{"formula": "an isolated pair of neutral He and Hf atoms", "case": "lowest electronic state found, relative to the separate atoms", "xc": "scalar-relativistic r2SCAN", "remark": "not checked against measurements; lacks spin-orbit coupling, which matters here", "interaction energy (2 Å apart) [eV]": 0.487, "interaction energy (2.2 Å apart) [eV]": 0.343, "interaction energy (2.4 Å apart) [eV]": 0.258, "interaction energy (2.6 Å apart) [eV]": 0.199, "interaction energy (2.8 Å apart) [eV]": 0.156, "interaction energy (3 Å apart) [eV]": 0.123}